Fe3Ni4Si in I4/mmm by PET-OMat-S (machine-learned potential) → ΔE_f -0.19 eV per atom
Pb4GeS2Se3 in R-3m, -0.5% biaxial strain in the (11-20) plane by HISS → calculated VBM–CBM gap 0.77 eV
SrLi₄Ge₃ (strontium lithium germanide) in #123 by r²SCAN → volume per atom 21.0 Å3/atom
La-Ir-Ga compound LaIrGa₅ in #123, fixed LaCoGa₅ cell by GGA-PBEsol → electronic density of states near the Fermi level (within about 0.2 eV) 0.291 states/eV per atom
Br₄CdGe in #12 by r2SCAN+rVV10 → Hill shear modulus 9.90 GPa, modulus of elasticity (Hill average) 25.47 GPa, Poisson's ratio ν_H in the Hill approximation 0.286
MoOBr₂ (molybdenum oxydibromide) in #12, P = 6 GPa by r2SCAN+rVV10 → distance from oxygen to the furthest atom in its first coordination sphere 1.869 Å, relative volume variation -10.92 %
Ti-Cr-Mo compound Ti₂CrMo in #123, fixed V₂CrMo cell by r²SCAN → electronic density of states near the Fermi level (within about 0.2 eV) 0.922 states/eV per atom, average Fermi velocity 4.278 10⁵ m/s, spin polarization around the Fermi energy -23.14 %, largest on-site spin moment 2.210 μ_B
zinc-blende SiGe in F-43m, -1.2% uniaxial strain along [001] by LDA → volume per atom 20.6 Å3/atom
Al₅As₂NSb₂ in #8, P = 1 GPa by PBEsol+SOC → electronic density of states near the Fermi level (within about 0.2 eV) 0.080 states/eV per atom
Ba2InBi5 in I4mm by optPBE-vdW → electronic density of states near the Fermi level (within about 0.2 eV) 0.599 states/eV per atom
Ga6AlPSb6 in Imm2 by HISS → calculated VBM–CBM gap 1.30 eV
C₇SiSn₂ in #8 by PET-OMAD-S (machine-learned potential) → lowest zone-centre optic mode frequency (negative when imaginary) 126.6 cm^-1
TiMnSb (titanium manganese antimonide) in #129 by HSE → electronic density of states near the Fermi level (within about 0.2 eV) 0.248 states/eV per atom
RbIBr₂ (rubidium dibromoiodide) in #166, ε_[0001] = +1.2%, uniaxial by MS1 → volume per atom 56.4 Å3/atom
Mn-Rh-Cu compound MnRhCu₆ in #69 by MACE-MPA-0 (machine-learned potential) → incompressibility 141 GPa
In₂O (indium suboxide), 2D slab by r²SCAN → avg. NN distance r_NN 2.419 Å, out-of-plane distance between the outermost atoms 3.144 Å, lattice parameter a 3.185 Å, average distance from the In site to its 3 nearest neighbors 2.419 Å